formula & symmetry & method & platinum 5d occupation number per atom & occupied Pt 5d band centre relative to E$_F$ [eV] & germanium 4s occupation number per atom & occupied Ge 4s band centre relative to E$_F$ [eV] & germanium 4p occupation number per atom & occupied Ge 4p band centre relative to E$_F$ [eV] \\
\hline
Pt$_5$Ge & C2/m, #12 & DFT (r2SCAN) & 9.0 & -3.37 & 1.5 & -9.36 & 2.7 & -5.20 \\